At the r²SCAN on PBEsol geometries level, N atoms randomly occupying interstitial sites in hexagonal Co (No. 194) (3.1 per 100 lattice sites, begun with parallel moments) (remark: this functional tends to overestimate metals' moments) shows a mean absolute local magnetic moment of 1.70 μB and a largest absolute magnetic moment on any atom of 1.91 μB.